At the RPBE level, tetragonal LaPd2Si2 (I4/mmm, #139) shows a D(E) averaged from about 0.2 eV below to about 0.2 eV above EF of 0.521 states/eV per atom. According to PBE+SOC, bcc V has a D(E) averaged from about 0.2 eV below to about 0.2 eV above EF of 1.738 states/eV per atom and an avg. Fermi velocity vF of 4.053 10⁵ m/s. At the SCAN level, ScVSiGe (Pmc21) shows a D(E) averaged from about 0.2 eV below to about 0.2 eV above EF of 0.350 states/eV per atom. At the revTPSS level, cubic Au3Ge (Fm-3m, #225) (at 5 GPa) shows a D(E) averaged from about 0.2 eV below to about 0.2 eV above EF of 0.177 states/eV per atom and an avg. Fermi velocity vF of 12.06 10⁵ m/s. At the PBE level, monoclinic ordered IrGe0.25Si0.75 (Pm, #6) (on the lattice of Pt4GeSi3) shows a D(E) averaged from about 0.2 eV below to about 0.2 eV above EF of 0.576 states/eV per atom. Experimentally, unstrained Fe0.5Ni0.5 (alloy, Fm-3m) has an ordered moment of 2.6 μB (for Fe, neutron diffraction and magnetometry). According to AM05, L10 NiFe (P4/mmm, #123) (+1.5% biaxial strain in the (001) plane, other dimensions held) has a D(E) averaged from about 0.2 eV below to about 0.2 eV above EF of 0.661 states/eV per atom, an avg. Fermi velocity vF of 4.480 10⁵ m/s, a spin polarisation in the vicinity of the Fermi level of -49.00 % and a highest spin magnetic moment among all atomic sites of 2.626 Bohr magnetons. At the PBE level, hexagonal SrAu5 (P6/mmm, #191) (+1.5% uniaxial strain along [0001]) shows a D(E) averaged from about 0.2 eV below to about 0.2 eV above EF of 0.320 states/eV per atom, a strain-induced change in total energy of 1.643 meV/atom and a uniaxial stress σ (positive in tension) of 1.708 GPa. According to LDA, Zr6NiTe2 (P-62m) has a D(E) averaged from about 0.2 eV below to about 0.2 eV above EF of 0.608 states/eV per atom. According to PBEsol, trigonal CdMnTe2 (P-3m1, #164) has a D(E) averaged from about 0.2 eV below to about 0.2 eV above EF of 0.291 states/eV per atom, an avg. Fermi velocity vF of 3.801 10⁵ m/s, a spin polarisation in the vicinity of the Fermi level of 16.76 % and a highest spin magnetic moment among all atomic sites of 4.136 Bohr magnetons. At the PBE level, hexagonal LaTe (P63/mmc, #194) (on the lattice of YTe) shows a D(E) averaged from about 0.2 eV below to about 0.2 eV above EF of 0.624 states/eV per atom. At the LAK level, cubic TcN (Pm-3m, #221) shows a D(E) averaged from about 0.2 eV below to about 0.2 eV above EF of 0.651 states/eV per atom. At the PBEsol level, Sr2Pd4As2SbP (P4mm) (+1.6% biaxial strain in the (100) plane) shows a D(E) averaged from about 0.2 eV below to about 0.2 eV above EF of 0.445 states/eV per atom, a strain-induced change in total energy of 4.944 meV/atom and an average in-plane normal stress (+ tensile, − compressive) of 2.411 GPa.